Simulation summary

ZnGaInO4 [#10], F_i–H_i pair, ordered cation arrangement, net magnetization 2 μB (q = +2), 1 μB (q = +1) by HSE06 (remark: the same atoms are lower as another defect; such values missed their lab check) -> effective phonon energy (charge +2, along the +2/+1 configuration coordinate) 27 meV, relaxation energy (charge +1, from the geometry of charge +2) 1.19 eV, Huang Rhys factor (charge +1, from the geometry of charge +2) 37, effective phonon energy (charge +1, along the +2/+1 configuration coordinate) 28 meV, emission width at 0 K (electron capture at charge +2) 0.49 eV
Pt adatom on free-standing single-layer hexagonal BN with a four-atom vacancy (one N plus its three nearest neighbours) and 6 O-substituted rim atoms, at the first-order saddle point of the penetration path by r2SCAN+rVV10 -> distance from the sheet's mid-plane 0.00 Å, Bader charge of Pt -0.01 e, Hirshfeld moment of Pt 0.00 μB, net spin moment 0 μB, shortest Pt-O distance 2.57 Å, shortest Pt-B distance 2.95 Å
one vanadium atom on an unsupported InSe monolayer with one selenium vacancy on the upper side by r2SCAN+rVV10 (remark: this method missed its lab check) -> binding energy (at its deepest site, against the free atom, positive if bound) 3.90 eV, energy relative to the free atom (at the transition state for passing through) -2.22 eV, energy relative to bulk V (at its deepest site) 1.01 eV, energy relative to bulk V (at the transition state for passing through) 2.69 eV, energy relative to an adatom on the pristine sheet (at its deepest site) -2.44 eV, energy relative to an adatom on the pristine sheet (at the transition state for passing through) -0.76 eV
amorphous In2O3 (a-In2O3), O atom (bonded to 4 In; 3.21 Å from the defect) at interstitial H (charge -1; as H on metal; nearest metals In at 1.8 Å, In at 1.9 Å, In at 3.2 Å, In at 3.3 Å and In at 3.4 Å) by r2SCAN (remark: such values missed their lab check; a learned potential made the glass; usually not the lowest form at this charge; includes a lasting rearrangement of the glass) -> quadrupole coupling C_Q of ¹⁷O -3.38 MHz, field-gradient asymmetry η 0.40
lone Cu adatom on the Ti-alloyed Mo(110) surface, with Ti in 25% of top-layer sites by PBEsol (remark: the same calculation in r2SCAN+rVV10 missed its lab check on metal adatoms; the added element's arrangement is assumed) -> adsorption energy from the free atom (negative if bound) -3.810 eV
helium–neon neutral-atom pair in isolation, most stable electronic state found, plus sign indicates excess positive charge on the Ne side by scalar-relativistic r2SCAN -> dipole moment (0.25 Å apart) 3.43 D, dipole moment (0.3 Å apart) 3.48 D, dipole moment (0.35 Å apart) 3.45 D, dipole moment (0.4 Å apart) 3.40 D, dipole moment (0.45 Å apart) 3.36 D, dipole moment (0.5 Å apart) 3.33 D
AlNi [#221], Pt_Ni center by r2SCAN (remark: not checked against measurements) -> formation energy relative to that of Pt's most stable site (extreme Ni-rich limit, where a native defect costs no energy) 0.00 eV, formation energy relative to that of Pt's most stable site (extreme Al-rich limit, where a native defect costs no energy) 0.00 eV, formation energy relative to that of Pt's most stable site (chemical potentials midway between their two extremes) 0.00 eV
single Ru_Si defect 1.5 Å beneath the Si-terminated IrSi(011) surface, axis convention b < a < c by rev-vdW-DF2 (remark: this method missed its lab check on pure metals; a whole plane shifted sideways, so it may depend on the slab's size; reference state: a whole plane shifted sideways, so it may depend on the slab's size) -> segregation energy (from the like site 4.5 Å deep, negative if this site is favored) -0.35 eV
wurtzite ZnO, Cu_i center by HSE06 (remark: a lower state may be missing; this method missed its lab check) -> highest stable charge 2 e, lowest stable charge 0.00 e
ligand redistribution IrCl3(g) + Si2H6(g) → IrHCl2(g) + SiH3SiH2Cl(g) by r2SCAN-D4//ωB97X-D3(BJ) (remark: not checked against measurements; strong spin-orbit coupling is left out) -> reaction enthalpy at 298 K -101.5 kJ/mol
Y3Os [Pnma], r2SCAN structure, axes c < a < b by HSE06 + Boltzmann transport with a constant relaxation time (remark: the same calculation in r2SCAN missed its lab check on Hall coefficients for a constant mean free path) -> ordinary weak-field Hall coefficient at 295 K (negative if electron-like) (field along a) -1.03 ×10⁻¹⁰ m³/C, ordinary weak-field Hall coefficient at 295 K (negative if electron-like) (field along b) -8.74 ×10⁻¹⁰ m³/C, ordinary weak-field Hall coefficient at 295 K (negative if electron-like) (field along c) -2.42 ×10⁻¹⁰ m³/C, ordinary weak-field Hall coefficient at 295 K (negative if electron-like) (averaged over directions) -4.06 ×10⁻¹⁰ m³/C
Al [#225], H_i center, additional low-lying site, H in 6-fold Al coordination, offset by 1.99 Å from the nearest unrelaxed Al position by RPBE on rescaled r2SCAN geometries (remark: not checked against measurements) -> relative energy (above r2SCAN's most stable site, which has H next to 4 Al; without zero-point energy) 0.16 eV
hydroxylated monoclinic HfO2(-111), with 2.3 terminal OH and 2.3 bridging OH per nm², surface O atom (bonded to 3 Hf, and to Zn of the adsorbate; 1.6 Å below the adsorbate-free surface's top heavy atom) beside intact adsorbed ZnEt2, coverage 0.76 per nm² by r2SCAN+rVV10 -> shortest bond length O-Hf 2.12 Å, longest bond length O-Hf 2.20 Å, bond length O-Zn (to the adsorbate) 2.05 Å
single Cu adatom on free-standing pristine graphene under 2% biaxial tensile strain, at the first-order saddle point of the penetration path by r2SCAN+rVV10 (remark: the spin state depends on the k-mesh) -> Hirshfeld moment of Cu 0.09 μB, net spin moment 1 μB
SiO2 on relaxed Si0.25Ge0.75(001), mean line of the regular O atoms inside the amorphous SiO2 in a stack by PBEsol ΔSCF on HSE06 geometries (remark: one small model of the interface; the alloy is an ordered stand-in) -> core-level O 1s binding energy (from the valence band maximum of Si0.25Ge0.75, calibrated to one measured line) 533.29 eV
a-Al2O3 slab with 7.2 surface OH per nm², tetrakis(dimethylamido)titanium adsorbed, simulation cell cross-section 1.11 nm² by HSE06-D3(BJ)//r2SCAN+rVV10 (remark: not checked against measurements; one patch of a glass that a learned potential made; the slab has a lower form) -> molecular adsorption energy (negative if bound) -1.57 eV